Simulation summary

Mg4TaPd15 (space group P4/mmm) by DFT-r2SCAN => tantalum 5d density of states at the Fermi energy per eV per tantalum atom 0.69, palladium 4d density of states at the Fermi energy per eV per palladium atom 0.73
C₁₁H₁₄Cl₃NO₃ (space group P2₁, #4) by r²SCAN+rVV10 => volume 10.9 Å³/atom
KLi₆TaO₆ (space group R3̄m, #166) by DFT-r2SCAN => unsigned quadrupole coupling constant (QCC) of Li 0.223 MHz, highest ν_NQR(Li) 0.113 MHz, electric field gradient (EFG) Vzz at tantalum nuclei 13.4 ×10²¹ V/m², η of the EFG at Ta 0.00, unsigned quadrupole coupling constant (QCC) of Ta 1026 MHz, highest ν_NQR(Ta) 220 MHz
Ag₄Te₂Se (space group C2/m, #12) by DFT-r2SCAN => Im ε_inter at ħω = 0.5 eV 6.8, Im ε_inter at ħω = 0.75 eV 5.6, Im ε_inter at ħω = 1 eV 7.3, Im ε_inter at ħω = 1.25 eV 8.5, Im ε_inter at ħω = 1.5 eV 12, Im ε_inter at ħω = 2 eV 10